{"formula": "BiIn2Te4", "sg": "I4/m", "xc": "r2SCAN+rVV10", "volume [Å³ per atom]": 36}
{"formula": "La1 Se2 Tl1", "sg": "R-3m, no. 166", "xc": "r2SCANh", "volume [Å³ per atom]": 32}
{"formula": "MnAg3", "sg": "Imma", "xc": "DFT-r2SCAN", "volume [Å³ per atom]": 17}
{"formula": "Se1 V2", "sg": "P4/nmm, no. 129", "xc": "r2SCAN+rVV10", "volume [Å³ per atom]": 16}